Calculated properties

## non-crystalline SiO2 with 4.1 surface OH groups per square nanometer, reaction Mo(CO)6 → Mo(CO)5* + CO at a full inhibitor layer of butylphosphonic acid (bound by BuPO3H2 + OH* → PC4H10O3* + H2O; 3.4 per nm²), less one molecule per cell,, 1.45 nm² of surface per supercell
rev-vdW-DF2//r²SCAN+rVV10 results
remark: not checked against measurements; one patch of a glass that a learned potential made; the slab has a lower form
adsorbed-product state energy with respect to the isolated reactants: 1.19 eV
overall reaction energy, separated reactants to separated products: 1.32 eV

## reaction CH3N(C)CH2* + O* → CH3N(C)CH* + OH* on the W(110) surface
optB88-vdW//rev-vdW-DF2 results
remark: not checked against measurements
ΔE of reaction with adsorbates at infinite separation: 0.92 eV